Simulation summary

r2SCAN+rVV10 run on wurtzite Al0.67Sc0.33N containing 12.5 at.% boron relative to total cations, σ = 0, monodomain, single SQS configuration, Al26Sc16B6N48 (remark: this method missed its lab check) finished: d33 piezoelectric coefficient = 24.7 pm/V, d31 piezoelectric coefficient = -8.6 pm/V, d15 piezoelectric coefficient = -2.5 pm/V, piezoelectric strain coefficient d33,f of a laterally clamped film, along c = 13.02 pm/V
HSE run on wurtzite AlN containing 41.7 at.% erbium relative to total cations, σ = 0, monodomain, single SQS configuration, Al28Er20N48 (remark: the same calculation in r2SCAN+rVV10 missed its lab check) finished: d33 piezoelectric coefficient = 23.8 pm/V, d31 piezoelectric coefficient = -10.1 pm/V, d15 piezoelectric coefficient = -4.3 pm/V, piezoelectric strain coefficient d33,f of a laterally clamped film, along c = 11.26 pm/V
LDA run on HfO2 (polar orthorhombic Pca2₁) doped with Gd on 6.25% of the cation sublattice and charge-balanced by vacancies on 1.56% of O sites, unstressed, one Hf30Gd2O63 special quasi-random structure, single-domain, long axis labelled 1, positive 3 along the polarization relative to the fluorite parent phase (remark: not checked against measurements) finished: d33 piezoelectric coefficient = -2.8 pm/V, d31 piezoelectric coefficient = -0.9 pm/V, d32 piezoelectric coefficient = -2.1 pm/V, d15 piezoelectric coefficient = -1.3 pm/V, d24 piezoelectric coefficient = 7.6 pm/V, piezoelectric strain coefficient d33,f of a laterally clamped film, along c = -3.86 pm/V
r2SCAN+rVV10 run on Mg and Si co-doped wurtzite GaN (12.5% and 12.5% of cation sites, respectively), σ = 0, monodomain, single SQS configuration, Ga36Mg6Si6N48 (remark: this method missed its lab check) finished: d33 piezoelectric coefficient = 3.2 pm/V, d31 piezoelectric coefficient = -1.6 pm/V, d15 piezoelectric coefficient = -3.3 pm/V, piezoelectric strain coefficient d33,f of a laterally clamped film, along c = 2.39 pm/V
HSE run on wurtzite GaN with compensating vacancies on 2.08% of the cation sites and compensating vacancies on 2.08% of the N sites, stress-free, Ga47N47 cell, single domain (remark: not checked against measurements) finished: d33 piezoelectric coefficient = 2.9 pm/V, d31 piezoelectric coefficient = -1.6 pm/V, d15 piezoelectric coefficient = -3.2 pm/V, piezoelectric strain coefficient d33,f of a laterally clamped film, along c = 2.09 pm/V
r²SCAN run on wurtzite GaN with B on 12.5% of the cation sites, stress-free, one quasi-random Ga42B6N48 cell, single domain (remark: the same calculation in r2SCAN+rVV10 missed its lab check; functionals disagree widely) finished: d33 piezoelectric coefficient = 0.4 pm/V, piezoelectric strain coefficient d33,f of a laterally clamped film, along c = 0.10 pm/V
r2SCAN+rVV10 run on Pca2₁ Hf0.5Zr0.5O2 with 3.12% Gd on cation sites and 1.56% F on anion sites, unstressed, one Zr16Hf15GdO63F special quasi-random structure, single-domain, long axis labelled 1, positive 3 along the polarization relative to the fluorite parent phase (remark: not checked against measurements) finished: d33 piezoelectric coefficient = -2.5 pm/V, d31 piezoelectric coefficient = -2.4 pm/V, d32 piezoelectric coefficient = -2.4 pm/V, d15 piezoelectric coefficient = -2.6 pm/V, d24 piezoelectric coefficient = 7.5 pm/V, piezoelectric strain coefficient d33,f of a laterally clamped film, along c = -4.03 pm/V
r2SCAN+rVV10 run on Si-alloyed polar Pca2₁ ZrO2 with Si on 6.25% of cation sites, unstressed, one Zr30Si2O64 special quasi-random structure, single-domain, long axis labelled 1, positive 3 along the polarization relative to the fluorite parent phase (remark: not checked against measurements; uncertain, as one strain is very soft) finished: d33 piezoelectric coefficient = -2.8 pm/V, d31 piezoelectric coefficient = -4.0 pm/V, d32 piezoelectric coefficient = -2.3 pm/V, d15 piezoelectric coefficient = -8.7 pm/V, d24 piezoelectric coefficient = 11.1 pm/V
HSE run on wurtzite GaN with Zn on 6.25% of the cation sites and Mo on 2.08% of the cation sites, stress-free, one quasi-random Ga44Zn3MoN48 cell, single domain (remark: the same calculation in r2SCAN+rVV10 missed its lab check) finished: d33 piezoelectric coefficient = 2.6 pm/V, d31 piezoelectric coefficient = -1.4 pm/V, d15 piezoelectric coefficient = -2.8 pm/V, piezoelectric strain coefficient d33,f of a laterally clamped film, along c = 1.86 pm/V
HSE run on Be and Ge co-doped wurtzite AlN (8.33% and 8.33% of cation sites, respectively), σ = 0, monodomain, single SQS configuration, Al40Be4Ge4N48 (remark: the same calculation in r2SCAN+rVV10 missed its lab check) finished: d33 piezoelectric coefficient = 5.0 pm/V, d31 piezoelectric coefficient = -2.0 pm/V, d15 piezoelectric coefficient = -2.3 pm/V, piezoelectric strain coefficient d33,f of a laterally clamped film, along c = 3.81 pm/V
r²SCAN run on Lu- and Ta-codoped o-Hf0.5Zr0.5O2 (Pca2₁), Lu at 3.12% and Ta at 3.12% of the cation sublattice, unstressed, one Hf15Zr15LuTaO64 special quasi-random structure, single-domain, long axis labelled 1, positive 3 along the polarization relative to the fluorite parent phase (remark: not checked against measurements) finished: d33 piezoelectric coefficient = -1.7 pm/V, d31 piezoelectric coefficient = -4.2 pm/V, d32 piezoelectric coefficient = -2.1 pm/V, d15 piezoelectric coefficient = -3.7 pm/V, d24 piezoelectric coefficient = 7.5 pm/V, piezoelectric strain coefficient d33,f of a laterally clamped film, along c = -3.56 pm/V
r2SCAN+rVV10 run on Li and V co-doped wurtzite AlN (4.17% and 4.17% of cation sites, respectively), σ = 0, monodomain, single SQS configuration, Al44Li2V2N48 (remark: this method missed its lab check) finished: d33 piezoelectric coefficient = 6.3 pm/V, d31 piezoelectric coefficient = -2.4 pm/V, d15 piezoelectric coefficient = -2.3 pm/V, piezoelectric strain coefficient d33,f of a laterally clamped film, along c = 4.76 pm/V
r2SCAN+rVV10 run on Hf-substituted wurtzite GaN (cation-site fraction 6.25%) with compensating cation vacancies (cation-site fraction 2.08%), σ = 0, monodomain, single SQS configuration, Ga44Hf3N48 (remark: this method missed its lab check) finished: d33 piezoelectric coefficient = 3.6 pm/V, d31 piezoelectric coefficient = -1.6 pm/V, d15 piezoelectric coefficient = -3.4 pm/V, piezoelectric strain coefficient d33,f of a laterally clamped film, along c = 2.64 pm/V
r²SCAN run on polar orthorhombic (Pca21) HfO2 with Mn on 6.25% of the cation sites and compensating vacancies on 3.12% of the O sites, stress-free, one quasi-random Hf30Mn2O62 cell, single domain, axis 1 the long one and 3 along the polarization as counted from fluorite (remark: not checked against measurements) finished: d33 piezoelectric coefficient = -1.1 pm/V, d31 piezoelectric coefficient = -3.4 pm/V, d32 piezoelectric coefficient = -2.1 pm/V, d15 piezoelectric coefficient = -3.3 pm/V, d24 piezoelectric coefficient = 6.1 pm/V, piezoelectric strain coefficient d33,f of a laterally clamped film, along c = -2.71 pm/V
r²SCAN run on Ce-alloyed polar Pca2₁ Hf0.5Zr0.5O2 with Ce on 9.38% of cation sites, unstressed, one Zr15Hf14Ce3O64 special quasi-random structure, single-domain, long axis labelled 1, positive 3 along the polarization relative to the fluorite parent phase (remark: not checked against measurements) finished: d33 piezoelectric coefficient = -2.1 pm/V, d31 piezoelectric coefficient = -3.6 pm/V, d32 piezoelectric coefficient = -2.0 pm/V, d15 piezoelectric coefficient = -3.1 pm/V, d24 piezoelectric coefficient = 8.0 pm/V, piezoelectric strain coefficient d33,f of a laterally clamped film, along c = -3.88 pm/V
r2SCAN+rVV10 run on polar orthorhombic HfO2 containing Zr on 50% of the cation sites in a planar arrangement, adjacent cation planes normal to the a axis being filled in turn, σ = 0, Hf16Zr16O64 simulation cell, monodomain, direction 1 = longest axis, direction 3 = +P defined from the fluorite structure (remark: not checked against measurements) finished: d33 piezoelectric coefficient = -2.4 pm/V, d31 piezoelectric coefficient = -2.4 pm/V, d32 piezoelectric coefficient = -2.5 pm/V, d15 piezoelectric coefficient = -2.5 pm/V, d24 piezoelectric coefficient = 7.2 pm/V, piezoelectric strain coefficient d33,f of a laterally clamped film, along c = -3.93 pm/V
HSE run on Hf0.5Zr0.5O2 (polar orthorhombic Pca2₁) doped with Yb on 6.25% of the cation sublattice and charge-balanced by vacancies on 1.56% of O sites, unstressed, one Hf15Zr15Yb2O63 special quasi-random structure, single-domain, long axis labelled 1, positive 3 along the polarization relative to the fluorite parent phase (remark: not checked against measurements) finished: d33 piezoelectric coefficient = -1.4 pm/V, d31 piezoelectric coefficient = -3.2 pm/V, d32 piezoelectric coefficient = -2.1 pm/V, d15 piezoelectric coefficient = -3.2 pm/V, d24 piezoelectric coefficient = 6.5 pm/V, piezoelectric strain coefficient d33,f of a laterally clamped film, along c = -2.92 pm/V
r2SCAN+rVV10 run on Pca2₁ Hf0.5Zr0.5O2 with 6.25% La on cation sites and 3.12% F on anion sites, unstressed, one Hf15Zr15La2O62F2 special quasi-random structure, single-domain, long axis labelled 1, positive 3 along the polarization relative to the fluorite parent phase (remark: not checked against measurements) finished: d33 piezoelectric coefficient = -2.7 pm/V, d31 piezoelectric coefficient = -3.2 pm/V, d32 piezoelectric coefficient = -1.7 pm/V, d15 piezoelectric coefficient = -3.1 pm/V, d24 piezoelectric coefficient = 8.5 pm/V, piezoelectric strain coefficient d33,f of a laterally clamped film, along c = -4.28 pm/V
r²SCAN run on Ca and Ti co-doped wurtzite GaN (16.7% and 16.7% of cation sites, respectively), σ = 0, monodomain, single SQS configuration, Ga32Ca8Ti8N48 (remark: the same calculation in r2SCAN+rVV10 missed its lab check) finished: d33 piezoelectric coefficient = 7.1 pm/V, d31 piezoelectric coefficient = -3.2 pm/V, d15 piezoelectric coefficient = -3.6 pm/V, piezoelectric strain coefficient d33,f of a laterally clamped film, along c = 4.36 pm/V
HSE run on B-doped wurtzite AlN with B on 25% of cation sites, confined to alternate (0001) planes, σ = 0, Al36B12N48 supercell, monodomain (remark: the same calculation in r2SCAN+rVV10 missed its lab check) finished: d33 piezoelectric coefficient = 4.7 pm/V, d31 piezoelectric coefficient = -1.9 pm/V, d15 piezoelectric coefficient = -1.9 pm/V, piezoelectric strain coefficient d33,f of a laterally clamped film, along c = 3.65 pm/V
HSE run on Mg and Hf co-doped wurtzite GaN (8.33% and 8.33% of cation sites, respectively), σ = 0, monodomain, single SQS configuration, Ga40Mg4Hf4N48 (remark: the same calculation in r2SCAN+rVV10 missed its lab check) finished: d33 piezoelectric coefficient = 5.3 pm/V, d31 piezoelectric coefficient = -2.2 pm/V, d15 piezoelectric coefficient = -3.1 pm/V, piezoelectric strain coefficient d33,f of a laterally clamped film, along c = 3.82 pm/V
HSE run on wurtzite AlN with P on 8.33% of the anion sites, stress-free, Al48P4N44 cell, single domain (remark: the same calculation in r2SCAN+rVV10 missed its lab check) finished: d33 piezoelectric coefficient = 5.4 pm/V, d31 piezoelectric coefficient = -2.1 pm/V, d15 piezoelectric coefficient = -2.6 pm/V, piezoelectric strain coefficient d33,f of a laterally clamped film, along c = 4.30 pm/V
r2SCAN+rVV10 run on wurtzite GaN with Mg on 8.33% of the cation sites and Zr on 8.33% of the cation sites, stress-free, one quasi-random Ga40Mg4Zr4N48 cell, single domain (remark: this method missed its lab check) finished: d33 piezoelectric coefficient = 5.5 pm/V, d31 piezoelectric coefficient = -2.4 pm/V, d15 piezoelectric coefficient = -3.7 pm/V, piezoelectric strain coefficient d33,f of a laterally clamped film, along c = 3.89 pm/V
HSE run on Ge-substituted wurtzite AlN (cation-site fraction 6.25%) with compensating cation vacancies (cation-site fraction 2.08%), σ = 0, monodomain, single SQS configuration, Al44Ge3N48 (remark: the same calculation in r2SCAN+rVV10 missed its lab check) finished: d33 piezoelectric coefficient = 5.8 pm/V, d31 piezoelectric coefficient = -2.4 pm/V, d15 piezoelectric coefficient = -2.7 pm/V, piezoelectric strain coefficient d33,f of a laterally clamped film, along c = 4.38 pm/V